First-principles data

## diffusion of the pair of substitutional Ag and a vacancy on Ru sites along the Σ5 (310)[001] symmetric tilt grain boundary in CsCl-type RuAl
GGA-PBEsol results
remark: not checked against measurements; a path might leave an antisite behind
migration barrier (along [1-30]): 4.37 eV
migration barrier in the easiest direction minus the bulk's: 0.63 eV
migration barrier in the easiest direction minus the bulk's, plus the segregation energy: -0.81 eV